rhombohedral Co2PI in R-3m by GGA-PBEsol -> volume 15.0 Å³ per atom
Sc2CrFeB4 in Pmmn by GGA-PBE -> volume 11.4 Å³ per atom
CsCl-type cobalt monoaluminide, at p = 5 GPa by revTPSS -> volume 11.0 Å³ per atom
orthorhombic GaIn2Sb3 in Imm2, +1.2% axial strain in the [100] direction by PET-OMat-S (machine-learned potential) -> volume 34.4 Å³ per atom
monoclinic Cd4S3Se in C2/m, -1.5% (001) biaxial strain by PET-OMAD-S (machine-learned potential) -> volume 20.0 Å³ per atom
tetragonal Zn2SrGe2 in I4/mmm, -1% (001) biaxial strain by r2SCAN meta-GGA -> volume 20.0 Å³ per atom
tetragonal Cr2SeTe in P4mm by DFT-LDA -> volume 19.2 Å³ per atom
orthorhombic GaZn3Ni3Sb in Amm2 by GGA-PBEsol -> volume 13.5 Å³ per atom